Computed values

When As$_{2}$Se$_{3}$ (arsenic triselenide) (No. 62) is calculated with strained cells' stresses (r2SCAN+rVV10), the longitudinal elastic constant supplied to AMSET is 38 GPa.